Computed values

## aluminum nitride (P63mc, #186), ordered alloy formed by replacing 1 out of every 8 Al atoms with Mg, wurtzite, charge-neutral Al7MgN8 supercell, space group P3m1, uniaxial tension along [0001], other stress components relaxed
r2SCAN results
minimum Al–N distance at maximum stress among atoms that are neighbors in the unstrained crystal: 1.87 angstrom
length of the longest original Al–N bond at the stress maximum: 2.36 angstrom
minimum Mg–N distance at maximum stress among atoms that are neighbors in the unstrained crystal: 2.11 angstrom
length of the longest original Mg–N bond at the stress maximum: 2.22 angstrom